1. reaction Al(EtCp)(CH3)2* → Al(CH3)2* + (EtCp)* on Al/Ru-terminated RuAl(110): harmonic transition-state theory on optB88-vdW//rev-vdW-DF2 (remark: the same calculation in rev-vdW-DF2 missed its lab check on barriers; an adsorbate's ring lies on the surface, and has nearly left its metal; further bonds break past the saddle) log10 k_f(200 °C) in s⁻¹ 12.5, log10 k_f(300 °C) in s⁻¹ 12.8, log10 k_f(400 °C) in s⁻¹ 12.9
2. Si, Ge(Si)-Zn(Si) associate, μ_tot(q = 0) = 2 μB, μ_tot(q = -1) = 1 μB: r2SCAN meta-GGA (remark: the spin is unsure; depends on the cell's size; this method missed its lab check) charge-state transition level (-1/0) referenced to the VBM 0.21 eV, charge-state transition level (-1/0) under the CBM 0.57 eV